First-principles data

At the PBEsol level, the (010) surface of Ca2Zn3In (space group Cm) (9.1 Å film) shows a surface energy γ of 0.99 J/m².